free-standing (100) slab of monoclinic (P21/c) Hf0.5Zr0.5O2 with 6 cation layers, layered Hf/Zr ordering, 4 adsorbed H2O per face, 27 Å² surface cell
functional: r²SCAN+rVV10
remark: not checked against measurements; some molecules are loosely bound and turn easily; sensitive to the arrangement of H; the k-mesh can miss a band edge
ionization energy of the surface with the higher vacuum level: 7.66 eV
ionization energy of the surface with the lower vacuum level: 7.57 eV
E_vac − E_CBM at the surface with the higher vacuum level: 3.35 eV
electron affinity of the surface with the lower vacuum level: 3.27 eV
calculated energy gap (counting any surface states): 4.30 eV